α-cristobalite SiO2(101) with 4.9 single silanols per nm², Sb atom (in C2H6NSb; bonded to N, and to O of the surface) of the adsorbed product of the step O-Sb(NMe2)2* + H → O-Sb(NMe2)* + HNMe2 (earlier: Sb(NMe2)3 binds at O-H and loses NMe2 as HNMe2), coverage 0.61 per nm² / r2SCAN on r2SCAN+rVV10 geometries (remark: the product may have lower forms; less sure, as electrons probably drifted into a level that the hole pulls down) / Bader charge of Sb with the core hole (hole charge included) 1.51 e / Sb atomic spin moment (core-hole state) 0.30 μ_B / adsorbate Bader electron gain in the core-hole state (overstates charge transfer) 0.22